Computed values

Formula; Symmetry; Case; Functional; Remark; Result
Sc11Si10; I4/mmm; (110) face, Sc4Si8-terminated, with Si beneath and, on the other side, Si-terminated, with 4 Sc beneath; DFT (r2SCAN); -; "average surface energy of the two slab faces 1.59 J m-2; average of the principal surface stresses (mean of both faces, tension positive) 1.0 N/m"
Zr3Gd4O12; P-1; (111) face, O-terminated, with O and O beneath; DFT (r2SCAN); -; outward displacement of the outermost O atoms relative to the slab centre -0.48 angstrom
C; Fd-3m; S–S complex (S_C–S_C); DFT (r2SCAN); -; "trap level Et − Ev (+1/+2) 2.15 eV; trap level Et − Ev (0/+1) 2.58 eV; acceptor ionization energy (−1/0) 3.50 eV; trap level Et − Ev (−2/−1) 4.41 eV"
CaF2; Fm-3m; Y–vacancy complex (Y_Ca–v_Ca); DFT (r2SCAN); "the host may rearrange around Y_Ca–v_Ca(+1); the host may rearrange around v_Ca(0)"; binding energy (energy released on pairing) for Y_Ca^+1 + v_Ca^0 ⇌ (Y_Ca–v_Ca)^+1 0.37 eV
4H-SiC; -; Si vacancy defect (v_Si); hybrid DFT (HSE06); "v_Si(-4) may not be converged; v_Si can rearrange into a lower defect"; spin magnetic moment in the -4 charge state 0 μ_B
Zn2MgN2; P-3m1; Al substituting for Mg (Al_Mg), in equilibrium with the competing phases the host would decompose into; r²SCAN with HSE06 band edges; -; "formation energy at the VBM for charge state +1 0.93 eV; formation energy at the VBM for charge state 0 2.38 eV"
W4Gd2O15; P-1; (001) face, terminated by 2 O, with 2 W beneath, from the bulk band edges; hybrid DFT (HSE06); -; VBM depth below vacuum 10.36 eV
InBi2S4; Pbam; (100) face, Bi-terminated, with S, S and In beneath; DFT (r2SCAN); -; E_vac − EF 3.50 eV
scheelite-type HfGeO4; -; Ge on the Hf site (Ge_Hf); r²SCAN with HSE06 band edges; further charges may be stable; full width at half maximum of the emission band at 300 K for hole capture at charge -2 0.66 eV
C4H8CuN4O8; C2/c; (11-1) surface, ending in O (out of HO3) over N, H, O, HO2 (out of HO3) and H; r²SCAN+rVV10; -; outward displacement of the outermost O atoms relative to the slab centre -1.19 angstrom
Ba3Nb2O18P4; P-1; O vacancy defect (v_O), 2i, frac. coords. 0.05 0.19 0.22, growth conditions minimizing the defect's E_form; r²SCAN with HSE06 band edges; further charges may be stable; "formation energy at the VBM for charge state +2 -5.23 eV; formation energy at the VBM for charge state +1 -2.23 eV; formation energy at the VBM for charge state 0 1.48 eV; formation energy at the VBM for charge state -1 5.60 eV"
InSe3; P1; N substituting for Se (N_Se), Wyckoff site 1a, x = 0.98, y = 0.73, z = 0.35; r²SCAN+rVV10 with HSE06 band edges; -; "no. of unpaired e⁻ (charge +1) 0.00; no. of unpaired e⁻ (charge 0) 1; no. of unpaired e⁻ (charge -1) 0.00"
delafossite CuLaO2; -; (01-12) face, O-terminated, with LaCu beneath; DFT (r2SCAN); -; outward displacement of the outermost O atoms relative to the slab centre -0.21 angstrom
C16H14N4O6; P21/c; C vacancy defect (v_C), Wyckoff 4e, x = 0.31, y = 0.65, z = 0.2, equilibrated with the competing phases the compound would decompose into; r²SCAN+rVV10 with HSE06 band edges; further charges may be stable; formation energy at the VBM for charge state 0 0.61 eV
K3AsS4; Pnma; (011) face, S-terminated, with KS beneath, from the bulk band edges; r²SCAN+rVV10; -; VBM depth below vacuum 5.35 eV
hcp Dy; -; (0001) face, Dy-terminated, with Dy beneath; DFT (r2SCAN); -; surface formation energy 1.01 J m-2
Hg3Te2Cl2; I213; Hg/Te site exchange, charge: 0; r²SCAN+rVV10; -; swap energy ΔE_swap for two nearby atoms 2.52 eV
CuNi2P2O8; P21/c; -; r²SCAN+U; -; net magnetic moment μ 0.23 μB/atom
K6Si2O7; P21/c; P substituting for Si (P_Si); r²SCAN with HSE06 band edges; further charges may be stable; "trap level Et − Ev (−1/+1) 4.58 eV; trap depth Ec − Et (−1/+1) 0.67 eV"
wurtzite BeTe; -; (10-10) face, BeTe-terminated, with BeTe beneath, from the bulk band edges; DFT (r2SCAN); -; electron affinity χ 2.76 eV
Tm4O7BCl; P21/c; B vacancy defect (v_B); r²SCAN with HSE06 band edges; 4f levels left out; "trap level Et − Ev (+1/+2) 0.53 eV; trap depth Ec − Et (+1/+2) 6.00 eV; trap level Et − Ev (0/+1) 1.43 eV; donor ionization energy (0/+1) 5.10 eV; acceptor ionization energy (−1/0) 2.02 eV; trap depth Ec − Et (−1/0) 4.51 eV"
Ta5N6; P63/mcm; N/Ta site exchange, charge: 0; DFT (r2SCAN); ends as another defect, in which an exchanged atom lies far from the site that it was given; swap energy ΔE_swap for two nearby atoms 5.49 eV
TeSe4; Cc; -; r²SCAN+rVV10; -; "theoretical electronic band gap of a single layer 0.90 eV; theoretical monolayer direct band gap 1.10 eV; theoretical SOC-included band gap Eg of the monolayer 0.81 eV"
C2/c FeSiO3 clinopyroxene; -; (010) face, FeO2-terminated, with Fe beneath, from the bulk band edges; r²SCAN+U; -; VBM depth below vacuum 5.36 eV